Computed values

## ZrNb2C2 in Immm
DFT (r2SCAN) results
magnetic moment: 0.0 μB/atom

## (21-30) GdPd2Al3 surface in P6/mmm
DFT (r2SCAN) results
surface energy: 1.6 J/m2

## LaGe in Cmcm
DFT (r2SCAN) results
density: 6.52 g/cm³
energy above competing phases: -11 meV/atom
cohesive energy: 4.85 eV/atom
states at Fermi level: 0.63 per eV per atom

## HfCrCo in Amm2, (001) surface
DFT (r2SCAN) results
surface energy: 2.2 J/m2

## (201) Mo3PdPtN surface in P2_13
DFT (r2SCAN) results
surface energy: 2.6 J/m2

## SrCu9Si4 in I4/mcm
DFT (r2SCAN) results
shear modulus: 78 GPa
Young's modulus: 195 GPa

## Hf2Ti3C4 in C2/m, (31-2) surface
DFT (r2SCAN) results
work function: 3.6 eV

## BaAg2Zn3 in Cmcm
DFT (r2SCAN) results
magnetic moment: 0.0 μB/atom

## scheelite-type ScVO4 in I4_1/a
PBE0 results
magnetic moment: 0.0 μB/atom

## (10-2) BiNb3O9 surface in P2_1/m
DFT (r2SCAN) results
surface energy: 0.7 J/m2

## BaYCuTe3 in Cmcm
DFT (r2SCAN) results
formation energy: -1.5 eV/atom

## (221) CrNiRh2 surface in P4/mmm
DFT (r2SCAN) results
surface energy: 2.3 J/m2

## (11-1) Rb3BP2 surface in C2/c
r2SCAN+rVV10 results
ionization potential: 3.0 eV

## ordered Ag2Te0.5S2.5 in I4/m, V_S^{×}
r2SCAN+rVV10 results
change of the net moment by a vacancy: 0.00 μB

## K2Ga4O7 in P-31m
r2SCAN+rVV10 results
electron effective mass: 0.33 m_e

## Y3C in C2/m
r2SCAN+D4 results
largest atomic moment: 0.11 μB
magnetisation: 0.12 T
size of the spin polarisation at Fermi level: 56 %

## Hf3ZnN in Cmcm
r2SCAN+rVV10 results
volume: 16 Å³/atom

## (010) La5As4Se surface in Immm
DFT (r2SCAN) results
adsorption energy of whole NH3 in r2SCAN: -0.83 eV

## MgV2O5 in Cmcm
DFT (r2SCAN) results
shear modulus: 41 GPa
Young's modulus: 110 GPa

## Ta3C2 in R-3m, no spin
DFT (r2SCAN) results
shear modulus: 173 GPa
Young's modulus: 432 GPa

## Hf2TiN3 in I4/mmm, anion: N
DFT (r2SCAN) results
energy of hydrolysis to NH3: -1.79 eV per H₂O

## CaFe2(PO4)2 in P2_1/c
r2SCAN+U results
formation energy: -2.5 eV/atom

## ZrTa2C in Cmmm, He_i
DFT (r2SCAN) results
binding energy of one added He atom: -2.59 eV
volume that one added He atom takes up: 3.2 Å³
change of the cell's net moment with one He atom added: 0.00 μB

## Lu3SbO7 in Cmcm
DFT (r2SCAN) results
volume: 13 Å³/atom

## (1-10) Lu17Al6RuO36 surface in P1
DFT (r2SCAN) results
remark: may be polar
surface energy: 1.6 J/m2

## ordered Mg0.5Cd0.5Se in P-4m2
HISS results
computed band gap by HISS: 2.91 eV
computed excess of the least direct gap over the band gap by HISS: 0.00 eV

## CuTiF6 in P-1
r2SCAN+rVV10 results
shear modulus: 27 GPa
Young's modulus: 65 GPa

## Li2HfSe3 in C2/m
r2SCAN+rVV10 results
density: 5.89 g/cm³
energy above competing phases: -44 meV/atom
cohesive energy: 4.53 eV/atom

## ThCo2Ni3 in Cmmm
revTPSS results
density: 10.87 g/cm³
states at Fermi level: 0.83 per eV per atom

## MoPd3Pt3 in P6_3/m
DFT (r2SCAN) results
bulk modulus: 240 GPa

## GaO in Imm2
DFT (r2SCAN) results
volume: 15 Å³/atom

## MgRuO4 in P2/c
DFT (r2SCAN) results
shear modulus: 67 GPa
Young's modulus: 174 GPa